Simulation summary

HSE gives Y on Al's site next to a vacancy of Al in wurtzite AlN (P63mc) (charge -1, spin 1, about Cs symmetry, nucleus: Al with 4 N at 1.78 to 1.92 Å, 3.14 Å from the atom with the most spin, mean of 2 alike) (remark: the isotropic part lacks core polarization) an aluminum-27 A-tensor principal value closest to zero of -2.30 MHz, an intermediate-magnitude principal value of the ²⁷Al hyperfine tensor of -3.07 MHz and an aluminum-27 A-tensor principal value with the largest magnitude of -3.73 MHz.